Simulation summary

Calculations on BaPbGa2Al2Se8 [P422] with PBEsol yield a highest Gamma-point phonon wavenumber of the calculated cell of 386.7 cm-1 and a formation energy referenced to the P4/nbm phases of PbGaAlSe4 and BaGaAlSe4 of 2.875 meV/atom.
Calculations on rhombohedral cadmium monoxide [R3m] with BEEF-vdW yield a theoretical band gap E_g of 0.00 eV. Measurements on CdO (Fm-3m) find an optical gap of 2.3 eV (undoped).
Calculations on Cu2ZnZrS2Te2 [Fmm2] (at 4 GPa) with rev-vdW-DF2 yield a mean atomic volume of 21.8 Å³ per atom.
Calculations on hexagonal SnCdSe2 [P6_3mc] (lattice fixed to that of SnZnSe2) with rVV10 yield a lowest optical-branch frequency at the BZ center (negative for an imaginary mode) of 19.41 cm-1.
With BEEF-vdW, we obtain for tetragonal ordered Hf0.75Zr0.25TaN [I4mm] a mean atomic volume of 14.4 Å³ per atom.
Calculations on AuCdAs [P3m1] with r²SCAN yield a mean density of states in a window of roughly ±0.2 eV centred on E_F of 0.353 states/eV per atom and a Fermi-surface average of v_F of 8.678 10⁵ m/s.
With BEEF-vdW, we obtain for tetragonal LuRhAu2 [P4/mmm] (lattice fixed to that of ScRhAu2) a lowest optical-branch frequency at the BZ center (negative for an imaginary mode) of 100.8 cm-1.
Calculations on tetragonal LaCoP [I4_1md] (ε_biax = +1.6% in the (001) plane) with HSE06 (remark: without LO-TO splitting) yield a maximum zone-center phonon frequency (no LO-TO splitting) of 307 cm-1.